Q: What does r²SCAN+D4 give for PI<sub>5</sub>Cl<sub>3</sub> [P-1, #2]?
A: The E<sub>form</sub> is -0.3 eV per atom.

Q: What does DFT-r2SCAN give for LaB3O6 [C2/c]?
A: The E<sub>form</sub> is -3.0 eV per atom.

Q: What does DFT-r2SCAN give for the La-Au-Al compound LaAuAl [P-6m2, #187]?
A: The E<sub>form</sub> is -0.8 eV per atom.

Q: What does DFT-r2SCAN give for lithium zirconium nitride (Li<sub>9</sub>Zr<sub>2</sub>N<sub>6</sub>) [C2, #5]?
A: The E<sub>form</sub> is -0.9 eV per atom.

Task: estimate the DFT-PBE result for molybdenum osmium boride (MoOsB<sub>4</sub>) [P-6m2, #187].
Answer: E<sub>form</sub> -0.3 eV per atom

Q: What does r²SCAN+rVV10 give for lutetium zinc scandium telluride (LuZnScTe<sub>4</sub>) [C2/m, #12]?
A: The E<sub>form</sub> is -1.2 eV per atom.

Task: estimate the DFT-r2SCAN result for HoThAsSe [P4/mmm, #123].
Answer: E<sub>form</sub> -1.8 eV per atom

Q: What does HSEsol give for magnesium hafnium oxide (Mg<sub>3</sub>Hf<sub>2</sub>O<sub>7</sub>) [P-1, #2]?
A: The E<sub>form</sub> is -3.2 eV per atom.

Task: estimate the r²SCAN0 result for thallium tantalum fluoride (TlTaF<sub>6</sub>) [Fm-3m, #225].
Answer: E<sub>form</sub> -3.3 eV per atom

Q: What does r²SCANh give for SrCuTeF [P4/nmm, #129]?
A: The E<sub>form</sub> is -2.2 eV per atom.

Task: estimate the DFT-r2SCAN result for NaTi<sub>2</sub>Se<sub>2</sub>S [P-3m1, #164].
Answer: E<sub>form</sub> -1.4 eV per atom

Task: estimate the DFT-r2SCAN result for barium strontium molybdenum oxide (Ba<sub>2</sub>SrMoO<sub>6</sub>) [Fm-3m, #225].
Answer: E<sub>form</sub> -2.8 eV per atom

Task: estimate the DFT-PBE result for GaPO<sub>4</sub> (gallium phosphate) [P2<sub>1</sub>/c, #14].
Answer: E<sub>form</sub> -1.7 eV per atom
In experiments on GaPO4 (trigonal, P3121), the formation enthalpy is -1413 kJ/mol, or -2.441 eV/atom.

Task: estimate the r²SCAN+U result for LiCoP<sub>2</sub>O<sub>7</sub> [P2<sub>1</sub>, #4].
Answer: E<sub>form</sub> -2.2 eV per atom

Q: What does DFT-PBEsol give for cesium niobium oxide (CsNb<sub>2</sub>O<sub>4</sub>) [Pmm2, #25]?
A: The E<sub>form</sub> is -2.5 eV per atom.

Task: estimate the DFT-r2SCAN result for the Cr-Ni compound Cr<sub>3</sub>Ni [Pm-3m, #221] (without spin polarization).
Answer: E<sub>form</sub> 0.4 eV per atom

Q: What does DFT-r2SCAN give for beryllium uranium titanium nitride (Be<sub>2</sub>U<sub>2</sub>TiN<sub>5</sub>) [C2/m, #12]?
A: The E<sub>form</sub> is -1.5 eV per atom.

Q: What does DFT-r2SCAN give for CaBi<sub>3</sub>O<sub>4</sub>Te<sub>2</sub> [Cmcm, #63]?
A: The E<sub>form</sub> is -1.4 eV per atom.

Q: What does DFT-r2SCAN give for copper cadmium iron oxide (CuCdFe<sub>4</sub>O<sub>8</sub>) [Cm, #8]?
A: The E<sub>form</sub> is -1.4 eV per atom.

Task: estimate the DFT-r2SCAN result for potassium tin arsenide (KSnAs) [P-43m, #215].
Answer: E<sub>form</sub> -0.4 eV per atom

Task: estimate the DFT-r2SCAN result for AgGaTe<sub>2</sub> (silver gallium telluride) [Pna2<sub>1</sub>, #33].
Answer: E<sub>form</sub> -0.3 eV per atom
Experimentally, AgGaTe2 (I-42d) has a formation enthalpy of -119.6 kJ/mol, or -0.3099 eV/atom (298 K, EMF).

Q: What does DFT-r2SCAN give for lanthanum copper antimonide (LaCuSb<sub>2</sub>) [P4/nmm, #129]?
A: The E<sub>form</sub> is -0.8 eV per atom.

Q: What does DFT-r2SCAN give for yttrium rhodium phosphide (YRh<sub>2</sub>P<sub>2</sub>) [I4/mmm, #139]?
A: The E<sub>form</sub> is -1.2 eV per atom.

Q: What does DFT-r2SCAN give for AgPt3O4 [Pm-3n]?
A: The E<sub>form</sub> is -0.5 eV per atom.